Simulation summary

HSE06 hybrid DFT predicts that CaBeO2 (space group P212121) has a ΔH_f of -2.8 eV per atom. HSE06 hybrid DFT gives In7OsV8O32 (space group #12) a ΔH_f of -2.1 eV per atom. r2SCAN meta-GGA gives Ti6O (space group #163) a ΔH_f of -0.9 eV per atom. HSE06 hybrid DFT gives K2Zn2O3 (space group P21/c) a ΔH_f of -1.4 eV per atom. r2SCAN+rVV10 gives Ti2RuIr (space group #225) a ΔH_f of -0.9 eV per atom. r2SCAN meta-GGA predicts that Cr8Ru (space group I4/mmm) has a ΔH_f of 0.0 eV per atom. rev-vdW-DF2 gives SiAs2Se4 (space group #166) a ΔH_f of -0.1 eV per atom. r2SCAN meta-GGA predicts that Mg2Ti7O15 (space group #11) has a ΔH_f of -3.3 eV per atom. r2SCAN meta-GGA predicts that URh2Sn (space group #62) has a ΔH_f of -0.7 eV per atom. DFT (PBEsol) gives ScPt8 (space group I4/mmm) a ΔH_f of -0.5 eV per atom. r2SCAN+rVV10 gives GaAl2As3 (space group #9) a ΔH_f of -0.5 eV per atom. r2SCAN meta-GGA predicts that La3ZnAlS7 (space group #173) has a ΔH_f of -2.0 eV per atom. r2SCAN+rVV10 gives Mg3Cd2In6 (space group #2) a ΔH_f of 0.0 eV per atom. r2SCAN meta-GGA gives Ir32N (space group #215) (spin-unpolarized) a ΔH_f of 0.1 eV per atom. r2SCAN meta-GGA predicts that LiPdAl2 (space group Fm-3m) has a ΔH_f of -0.7 eV per atom. r2SCAN meta-GGA predicts that Li7Mo12S16 (space group #1) has a ΔH_f of -1.1 eV per atom. r2SCAN meta-GGA predicts that Ba24HoSc23O60 (space group #6) has a ΔH_f of -3.4 eV per atom. r2SCAN meta-GGA gives MgGa2SnN4 (space group #121) a ΔH_f of -0.5 eV per atom. HSE06+D3 gives Bi2AlS4Cl (space group #12) a ΔH_f of -0.8 eV per atom. HSE06 hybrid DFT gives AgZn2O(BO3) (space group #14) a ΔH_f of -1.6 eV per atom. r2SCAN0 gives BaCa2O3 (space group P-3m1) a ΔH_f of -3.0 eV per atom. r2SCAN meta-GGA predicts that Rb24Pb7AsF48 (space group #1) has a ΔH_f of -2.7 eV per atom. r2SCAN+rVV10 predicts that Tb3GaTe2 (space group #12) has a ΔH_f of -1.4 eV per atom. r2SCAN+U predicts that Co15Sn(CO3)16 (space group #148) has a ΔH_f of -1.5 eV per atom.